Calculated properties

Task: estimate the DFT-PBE result for substitutional In on the Cd site ($\mathrm{In_{Cd}}$) (site 1 of 5) in ordered CdS$_{0.6}$Se$_{0.4}$ (space group R3m) (6.67% In-doped) (remark: doubtful: the moment doesn't fit the electron count, so bands are partly filled on this k-mesh).
Answer: net spin moment of the cell 0.557 μB and largest spin moment on one atom 0.064 μB

Q: What does DFT (r2SCAN) give for the (100) face of AlIn$_2$Sb$_3$ (space group I-4m2) (6.8 Å thick)?
A: The ionization energy is 4.87 eV.

Q: What does DFT-PBE give for substitutional O on the Cl site ($\mathrm{O_{Cl}}$) in Cl$_6$Cs$_2$InLi (space group Fm-3m) (16.7% O-doped)?
A: The calculated widest gap near the Fermi level is 2.896 eV and the calculated gap between filled and empty levels is 0.000 eV.

Task: estimate the DFT-PBE result for ordered Sn$_{0.5}$Ge$_{0.5}$ScInSe$_4$ (space group C222) (remark: doubtful: it includes the strain energy of another functional's geometry).
Answer: formation energy -0.75 eV per atom

Q: What does LAK give for Na substituting for Mg (next to 12 Mg) in Mg7V (space group Fm-3m) (14.3% Na) (remark: not the ground state)?
A: The density of states within about 0.4 eV of the Fermi level is 0.453 states/eV per atom, the spin polarisation near the Fermi level is -5.32 %, the net spin moment of the cell is 2.993 μB and the largest spin moment on one atom is 2.728 μB.

Q: What does DFT-PBEsol give for the (010) face of HfNiPZr (space group P2$_1$/m) (7.2 Å thick) (remark: doubtful: it includes the strain energy of another functional's geometry)?
A: The surface energy is 2.29 J/m².

Task: estimate the DFT-PBE result for a neutral Cu interstitial defect ($\mathrm{Cu_{i}}$) in CSi$_6$Sn (space group P-42m) (32 atoms per supercell).
Answer: calculated gap between filled and empty levels 0.000 eV

Q: What does DFT-PBE give for the (11-20) face of ordered In$_{0.6}$Al$_{0.4}$P$_{0.6}$As$_{0.4}$ (space group R3m) (4.1 Å thick)?
A: The ionization energy is 5.51 eV.